Simulation summary

HSE06 gives Cu1 Ga1 In2 (P4/mmm) (remark: doubtful: it includes the strain energy of another functional's geometry) an enthalpy of mixing ΔH_mix from the Pm-3m end members In₃Ga and Cu₃Ga of 143.8 meV atom⁻¹.
HSE06 gives Cu5 Ga2 In1 (I4/mmm) (remark: doubtful: it includes the strain energy of another functional's geometry) an enthalpy of mixing ΔH_mix from the Pm-3m end members In₃Ga and Cu₃Ga of 63.28 meV atom⁻¹.